DFT results

1. post-aragonite SrCO₃: GGA-PBEsol (remark: doubtful) average electron effective mass 2.31 mₑ
2. orthorhombic Mg₃Hg₂Se₂Te₃ in Imm2, no. 44: GGA-PBEsol B0 42 GPa
3. hexagonal RhCo₃ in P-6m2, no. 187: rVV10 E_f 0.1 eV/atom
4. tetragonal Pb₂Mg₂SSe₃ in P4mm, no. 99, P = 1.5 GPa: GGA-PBEsol volume 23 Å3/atom
5. ScInCS in P2/m, +1% uniaxial strain along [001]: r²SCAN mean density of states in a window of roughly ±0.2 eV centred on EF 0.119 states/eV per atom, energy relative to the unstrained structure 0.899 meV atom⁻¹, applied uniaxial stress (σ > 0 for tension) 1.729 GPa
6. cubic Sr₃SnS in Pm-3m, no. 221: r²SCAN unit-cell parameter a 5.641 Å, ρ 3.826 g cm⁻³, average nearest-neighbour interatomic distance 3.054 Å
7. Cd3Hg2ZnTe6 in Cm, -1.5% biaxial strain in the (001) plane: HSE06 calculated electronic band gap 1.0 eV
8. antiperovskite Ba₃SnO in Pm-3m, no. 221: LDA (remark: without LO-TO splitting) ω_max(Γ) 187 1/cm
9. orthorhombic Mg₂CdSnSe₄ in Pmm2, no. 25: GGA-PBEsol volume 22 Å3/atom
10. monoclinic In₅GaN₅As in Cm, no. 8, +2% equibiaxial strain in (001), other strain components zero: r²SCAN average nearest-neighbour interatomic distance 2.185 Å, minimum distance from Ga to its nearest neighbors 2.047 Å, maximum distance from Ga to its first-shell neighbors 2.153 Å
11. tetragonal BaMgPH in P4/nmm, no. 129: SCAN+rVV10 harmonic mean of the directional hole effective masses 0.756 mₑ
12. CdHg2S2Se in R3m, -2.25% biaxial strain in the (0001) plane: HSE06 volume 26 Å3/atom
13. tetragonal WTa₅Ag₂ in P-4m2, no. 115: EAM (force field) C44 41.77 GPa, Poisson's ratio νH in the Hill approximation 0.353, polycrystalline longitudinal sound velocity 4.357 km/s, aggregate shear-wave velocity VS 2.076 km/s, elastic Debye temperature θD 264.1 K
14. tetragonal PI₅ in P4/nmm, no. 129, P = 8 GPa: r2SCAN+D3(BJ) unit-cell parameter a 7.906 Å, cell parameter along the c axis 5.914 Å, ρ 5.979 g cm⁻³, average nearest-neighbour interatomic distance 2.508 Å, minimum distance from I to its nearest neighbors 2.390 Å, maximum distance from I to its first-shell neighbors 2.568 Å
15. orthorhombic SeO in Ama2, no. 40: r2SCAN-L calculated electronic band gap 0.7 eV
16. monoclinic Au₂ClF₃ in C2, no. 5, C2 ordering, 50% unlike pairs: rVV10 unit-cell parameter a 6.176 Å, b lattice parameter 6.429 Å, cell parameter along the c axis 5.420 Å, ρ 7.552 g cm⁻³, average nearest-neighbour interatomic distance 2.181 Å